Crystal, Space group, Method, Calculated widest gap in the density of states around EF [eV], Calculated highest occupied to lowest unoccupied eigenvalue gap [eV]
TiSiC2, P3m1, r2SCAN meta-GGA, 0.952, 0.952